DFT results

[rev-vdW-DF2] splitting of Zn(C2H5)2F* into co-products Zn(C2H5)F* and C2H5* on the (0001) face of ruthenium: length of the breaking Zn-C bond in the transition state = 2.22 Å, modulus of the imaginary harmonic frequency of the transition structure on a rigid slab = 54 cm^-1, net Bader charge of the adsorbate at the transition state = -0.45 e, ΔE_ZPE‡ for the forward reaction = 0.00 eV
[rev-vdW-DF2] reaction Zn(C2H5)(acac)* → Zn(acac)* + C2H5* on Rh(111), acac: acetylacetonate: length of the breaking Zn-C bond in the transition state = 2.63 Å, modulus of the imaginary harmonic frequency of the transition structure on a rigid slab = 78 cm^-1, net Bader charge of the adsorbate at the transition state = -0.08 e, ΔE_ZPE‡ for the forward reaction = -0.02 eV
[rev-vdW-DF2] scission of surface-bound Zn(C2H5)2 into surface-bound Zn(C2H5) and C2H5 on Ir(111) predosed with F to 11.6 atoms/nm², supercell area of 1.03 nm² (remark: a reactant or product has no intact minimum; further bonds break past the saddle): length of the breaking Zn-C bond in the transition state = 2.51 Å, modulus of the imaginary harmonic frequency of the transition structure on a rigid slab = 51 cm^-1, net Bader charge of the adsorbate at the transition state = 1.39 e